Computed values

1. Zn diffusion along the Σ9 (114)[1-10] symmetric tilt grain boundary in bcc Mo: RPBE (remark: the same calculation in r2SCAN missed its lab check) energy penalty for substitutional occupancy by Zn relative to its most stable state there 0.00 eV, relative energy of the substitutional Zn–vacancy pair on Mo sites, referenced to the most stable Zn state there 1.44 eV, energy penalty for Zn as an interstitial or interstitialcy relative to its most stable state there 0.98 eV
2. interface diffusion of Zn along the Cu(111)‖3C-SiC(111) coincidence interface (Si-terminated 3C-SiC), 13:9 lattice match, 13.9° rotation, strains of -1.4% and -1.4% in SiC: r²SCAN (remark: this method missed its lab check; an idealized interface) energy penalty for substitutional occupancy by Zn relative to its most stable state there 0.00 eV, relative energy of the substitutional Zn–vacancy pair on Cu sites, referenced to the most stable Zn state there 0.89 eV